Computed values

## MoVW2 in F-43m
r2SCAN results
volume: 15.2 Å³ per atom

## SnCGeSi5 in Pmm2, shear strain of +4.5% between the [001] and [010] directions
r²SCAN+D3(BJ) results
calculated band gap: 0.00 eV

## B4P2AsSb in Amm2
GFN1-xTB (tight binding) results
volume: 13.4 Å³ per atom

## HfPt2SSe5 in P3m1
LDA results
remark: doubtful: it includes the strain energy of another functional's geometry
formation energy: -0.71 eV per atom